| Crystal | Space group | Case | Functional | Remark | Result | measured |
|---|---|---|---|---|---|---|
| Bi1 Mg5 Pd5 Rh1 | Pmmm | - | r2SCAN meta-GGA | - | volume 16.4 Å³ per atom | - |
| Au1 Ba3 O4 | Pmma | (100) face | r²SCAN+rVV10 | may be polar | surface energy 0.68 J/m² | - |
| Au6 Ca3 Cu1 Ge4 | Imm2 | - | r2SCAN meta-GGA | - | shear modulus 26 GPa; Young's modulus 70 GPa | - |
| Ni3 Si5 Tm2 | Ibam | (010) face, non-spin-polarized | r2SCAN meta-GGA | - | surface energy 1.61 J/m² | - |
| CdTiO3 (cadmium metatitanate) | R3c | - | r2SCAN meta-GGA | - | shear modulus 67 GPa; Young's modulus 176 GPa | CdTiO3 (perovskite, Pnma): shear modulus 98 GPa (isotropic aggregate value) |
| MoSi2 (moly disilicide) | Pnma | (010) face, slab: large | r2SCAN meta-GGA | - | adsorption energy of H2O by r2SCAN -0.73 eV; adsorption energy of NH3 by r2SCAN -1.11 eV; adsorption energy of H2O less that of NH3 by r2SCAN 0.39 eV | - |
| chalcopyrite silver thioaluminate | - | - | r²SCAN+rVV10 | - | net moment 0.00 μB per atom | - |
| B5 Ga18 Gd1 N24 | P1 | - | HSEsol | the magnetic order is undecided | largest atomic moment 6.81 μB; magnetisation 0.16 T | - |